Simulation summary

Within HSE06, a manganese-for-gallium substitution neighboring a germanium-for-gallium substitution in wurtzite gallium(III) nitride (charge 0, spin 5/2, about C1 symmetry, nucleus: Ga with 4 N at 1.90 to 1.96 Å, 3.18 Å from the atom with the most spin) is found to have an e²qQ/h for ⁶⁹Ga of -12.3 MHz, a quadrupolar asymmetry parameter η$_{Q}$ of 0.29, a net unpaired spin inside the atomic Voronoi polyhedron of 0.010 electrons, an atomic s spin population ρ$_{s}$ (PAW sphere) of 0.002 electrons, a l = 1 component of the spin population in the atom's PAW sphere of 0.003 electrons and an atomic d spin population ρ$_{d}$ (PAW sphere) of 0.003 electrons.